formula  space group  case  theory  calculated band gap [eV]
Mg5CdZn2O8  P4/mmm  at 5 GPa  HSE06  2.58
tialite (Al2TiO5)  -  -  B1WC  4.55